an unsupported (011) nanosheet comprising 8 cationic layers of orthorhombic Pca21-Hf0.5Zr0.5O2 (polar axis c, Hf and Zr in alternate planes, at -3% biaxial strain, with 1 × (OH⁻ added on the positive face and H⁺ added on the negative face) per 35 Å² cell) was studied in PBEsol on r2SCAN+rVV10 geometries (remark: not checked against measurements; sensitive to the arrangement of H), where its difference in vacuum energy level, positively poled face minus negatively poled face equals 0.75 eV.
an unsupported (011) nanosheet comprising 8 cationic layers of orthorhombic Pca21-HfO2 (polar axis c, with 2 × (F⁻ added on the positive face and O replaced by F on the negative face) per 37 Å² cell) was studied in LDA on r2SCAN+rVV10 geometries (remark: not checked against measurements; it may have no barrier to the lower form; only metastable), where its difference in vacuum energy level, positively poled face minus negatively poled face equals 0.31 eV.
Within r2SCAN on r2SCAN+rVV10 geometries, an unsupported (011) nanosheet comprising 8 cationic layers of orthorhombic Pca21-ZrO2 (polar axis c, with 1 × (3 O replaced by 2 N) on each face per 38 Å² cell) (remark: not checked against measurements; it may have no barrier to the lower form; only metastable) is found to have a difference in vacuum energy level, positively poled face minus negatively poled face of -0.96 eV.